PbSnK4Se2Te2 (Pm) by HSE → formation energy from the elements -0.92 eV/atom
SnSi3C2Ge2 (Fmm2) by HSE (remark: doubtful: it includes the strain energy of another functional's geometry) → formation energy from the elements 0.40 eV/atom
NbS2 (R3m) by rVV10 → formation energy from the elements -1.16 eV/atom [measured: NbS2 (phase not stated): formation enthalpy = -356 kJ/mol (298.15 K)]
Cd4NbTa5 (Cmmm) by PET-MAD-S 1.6 (machine-learned potential) → formation energy from the elements 0.14 eV/atom
SnPb4GeBr12 (C2/m) by r²SCAN+rVV10 → formation energy from the elements -1.10 eV/atom
VTiTa4O12 (Cm) by BEEF-vdW (remark: doubtful: it includes the strain energy of another functional's geometry) → formation energy from the elements -2.74 eV/atom
Ti2YS4I (P4/mmm) by r²SCAN → formation energy from the elements -1.52 eV/atom
InAuSr (Pnma) by GGA-PBEsol → formation energy from the elements -0.67 eV/atom
TaIrNi4 (F-43m) by r²SCAN → formation energy from the elements -0.30 eV/atom
CaAg2Ga2 (P4/nmm) by GAM (remark: doubtful: it includes the strain energy of another functional's geometry) → formation energy from the elements 0.04 eV/atom
Zr2BrCl3I4 (P1) by PET-OMat-S+D3(BJ) (machine-learned potential) → formation energy from the elements -1.62 eV/atom
Ga2Pt2Ba (P4/nmm) by GGA-PBEsol → formation energy from the elements -0.79 eV/atom
AlMoVNb (Ama2) by LDA (remark: doubtful: it includes the strain energy of another functional's geometry) → formation energy from the elements -0.15 eV/atom
ZnCu2GeS2Se2 (Pmn21) by r²SCAN → formation energy from the elements -0.50 eV/atom
Sc6IrRh3Sn2 (I4mm) by r²SCAN → formation energy from the elements -0.93 eV/atom
AlNi5 (P-62m) by LDA (remark: doubtful: it includes the strain energy of another functional's geometry) → formation energy from the elements -0.29 eV/atom
Zr4MoGe3 (I4/mcm) by LDA (remark: doubtful: it includes the strain energy of another functional's geometry) → formation energy from the elements -0.77 eV/atom
Ca2CdSbBi (Cmc21) by PET-OMat-S (machine-learned potential) → formation energy from the elements -0.71 eV/atom
Ti4MnAu3 (P4/mmm) by GGA-PBEsol → formation energy from the elements -0.41 eV/atom
BiAuBaSe3 (P21/m) by r²SCAN (remark: doubtful: it includes the strain energy of another functional's geometry) → formation energy from the elements -0.93 eV/atom
TiSTe (P2/m), nanosheet, 1L by PET-OMat-S (machine-learned potential) (remark: doubtful: it includes the strain energy of another functional's geometry) → formation energy from the elements -1.00 eV/atom
AlBiS2 (P2/c) by rev-vdW-DF2 (remark: doubtful: it includes the strain energy of another functional's geometry) → formation energy from the elements -0.91 eV/atom
Ta7Ag (Im-3m) by GGA-PBEsol → formation energy from the elements 0.12 eV/atom
Ni2PdSc3 (P4/mmm) by r²SCAN → formation energy from the elements -0.63 eV/atom
MnPSe4 (C2/m) by rVV10 → formation energy from the elements -0.21 eV/atom
ZnRh5 (P4/mmm) by r²SCAN+D3(BJ)-ATM → formation energy from the elements -0.09 eV/atom
SrSO2 (Aea2) by GGA-PBEsol → formation energy from the elements -1.96 eV/atom
Ga2CoTi6 (P-62m) by LDA → formation energy from the elements -0.41 eV/atom
AuAgCs2Cl6 (I4/mmm) by AM05 (remark: doubtful: it includes the strain energy of another functional's geometry) → formation energy from the elements -1.06 eV/atom
HgCdZn2TeSe3 (Cm) by HSE → formation energy from the elements -0.63 eV/atom
Ca3SrGe2 (Pmc21) by GGA-PBEsol → formation energy from the elements -0.64 eV/atom
Cd5STe4 (I-4m2) by r²SCAN+SOC (remark: doubtful: it includes the strain energy of another functional's geometry) → formation energy from the elements -0.59 eV/atom